Calculated properties

TiSnS4 in P3m1, -1.5% uniaxial strain along [11-20]
functional: SevenNet-0+D3(BJ) (machine-learned potential)
volume: 20.4 Å³/atom

K3Sb in P63/mmc, at 1 GPa
functional: GLLB-SC
remark: doubtful
orientationally averaged effective hole mass (harmonic average): 2.039 m₀

Si2CGe in Cm, (010) in-plane biaxial strain of -3.6%
functional: GGA-PBE
remark: doubtful
energy relative to the unstrained structure: 35.88 meV atom⁻¹

ScYO3 in P63/mmc, pressure: 3 GPa
functional: GGA-PBEsol
calculated bandgap energy: 3.22 eV
measured: ScYO3 (phase not stated): band gap 5.8 eV (film, co-sputtered on Ge)